Simulation summary

We ran DFT (r2SCAN) on MgCu₃ (space group #194) and found that its reflectance at 450 nm is 65 %, its reflectance at 550 nm is 76 %, its reflectance at 633 nm is 85 % and its reflectance at 650 nm is 87 %.